Calculated properties

When Nb4Pb2Ba3O15 (P3m1) is calculated with GGA-PBEsol, the volume per atom is 13.9 Å³ per atom. When the (010) surface of CaNi2P4 (Fddd) (11.5 Å film) is calculated with SevenNet-l3i5 (machine-learned potential), the surface formation energy is 0.64 J/m². When As_Sb in AuZr3Hf3Sb2 (P31m) (on 1 of 6 sublattice sites) is calculated with MS0, the density of states within about 0.4 eV of the Fermi energy is 0.628 states/eV per atom. We ran MGGAC on the (100) face of RuWV (P4/nmm) (7.6 Å thick layer) and found that its work function φ is 4.02 eV. We ran GGA-PBEsol on Sc6Se2S3 (C2/m) (remark: without LO-TO splitting) and found that its highest Γ-point phonon frequency is 366 cm-1. When Al3Co2Ru (P4/mmm) is calculated with HSE12, the density of states within about 0.2 eV of the Fermi energy is 0.206 states/eV per atom. When ZnMoF6 (C2/m) is calculated with rVV10, the heat of formation is -2.45 eV/atom. When CrGe2F6 (P-1) is calculated with rVV10, the computed band gap is 0.70 eV. When neutral V_N (next to 4 Ga) in AlGa4N2As3 (R3m) (30-atom cell, μ_i = μ_i(pure element)) is calculated with GGA-PBEsol (remark: doubtful: it relaxed to a cell whose proportions differ from the given one's by over 8%), the formation energy is 0.67 eV. We ran GGA-PBEsol on Ga3B2P3Sb2 (R3m) and found that its volume per atom is 19.3 Å³ per atom. When L12 Co3V is calculated with WC, the density of states within about 0.4 eV of the Fermi energy is 1.010 states/eV per atom. We ran r²SCAN on neutral Cu_Sn in SnCuPd2 (P4/mmm) (calculated in a cell of 32 atoms) and found that its average nearest-neighbor outward relaxation at the defect site is -0.054 Å and its maximum host-atom displacement is 0.100 Å. When Hf_Zr in CoTi4Zr (P4/mmm) (on 1 of 4 sublattice sites) is calculated with HSE06, the substitution energy E_sub is 0.07 eV. When O_N (site 2 of 3) in VNb4N5 (P-6m2) (on 1 of 20 sublattice sites) is calculated with r²SCAN, the a is 2.917 Å, the cell length c is 14.17 Å, the average distance from the dopant site to its 6 nearest neighbors is 2.242 Å and the relative variation of the volume per atom is 0.094 %. When CaIrO4 (P21/c) is calculated with LDA, the net magnetization is 0.00 μB per atom. When the (110) face of NiPt3 (Pmmm) (8.8 Å thick layer) is calculated with HSE12, the net magnetization is 0.64 μB per atom. When the (11-20) surface of Co3Cu5 (R-3m) (4.9 Å film) is calculated with MEAM (force field), the surface formation energy is 1.60 J/m². We ran GGA-PBEsol on Fe5V4Nb (P4/mmm) and found that its heat of formation is -0.18 eV/atom. We ran GGA-PBEsol on Pt substituting for Si in orthorhombic SiSe2 (Ibam) (1 in 12) (remark: doubtful: it includes the strain energy of another functional's geometry) and found that its substitution energy E_sub is 2.20 eV. We ran GGA-PBEsol on the (110) surface of Mg2Pd3Zn (P4/mmm) (8.4 Å film) (remark: doubtful) and found that its density of states within about 0.2 eV of the Fermi energy is 0.381 states/eV per atom. We ran MS2 on the (0001) face of Al2ScSi2 (P-3m1) (18.5 Å thick layer) and found that its density of states within about 0.2 eV of the Fermi energy is 0.425 states/eV per atom. When Cu2Pd9Mg (P4/mmm) is calculated with optPBE-vdW, the density of states within about 0.4 eV of the Fermi energy is 0.893 states/eV per atom. When Te_Cu in wurtz-stannite CdCu2SiSe4 (on 1 of 8 sublattice sites) is calculated with GGA-PBEsol, the computed E_gap (HOMO-LUMO) is 0.023 eV. We ran LDA on the (010) surface of Au3Ge2 (P-1) (10.5 Å film) and found that its density of states within about 0.2 eV of the Fermi energy is 0.429 states/eV per atom. When Mo10Zr10B2C13 (P1) (far configuration) is calculated with r²SCAN (remark: doubtful: the cells may differ in a second way, such as a distortion that only some of them made, so their differences needn't come from the stated change), the E_int of the pair (< 0 for attraction) is 0.302 eV. When LiH3SO (C2/m) is calculated with PBEsol+D3 (remark: doubtful: it includes the strain energy of another functional's geometry), the heat of formation is -0.95 eV/atom. When the (110) face of MgCa2Ba (P4mm) (11.6 Å thick layer) is calculated with HSE06, the work function φ is 2.63 eV. We ran WC on neutral Nb_i in yttrium orthoniobate (YNbO4) (P2/c) (24-atom cell, μ_i = μ_i(pure element)) (remark: doubtful: it includes the strain energy of another functional's geometry) and found that its formation energy is 2.49 eV. When ReMnBa2O6 (I4/mmm) is calculated with GGA-PBEsol, the a is 5.667 Å and the cell length c is 8.043 Å. We ran GGA-PBEsol on neutral V_N (site 2 of 2) in Zr3ScY2N6 (C2/m) (calculated in a cell of 36 atoms) and found that its density of states within about 0.4 eV of the Fermi energy is 0.241 states/eV per atom. We ran r²SCAN on the (101) face of Rh4Sc4Y5 (I4/m) (11.8 Å thick layer) and found that its average distance from each atom to its closest neighbor is 2.701 Å, its film thickness t from the outermost nuclear positions is 11.11 Å and its shortest nearest-neighbor distance is 2.485 Å. We ran GGA-PBEsol on CsO3Br (R3m) and found that its volume per atom is 19.7 Å³ per atom.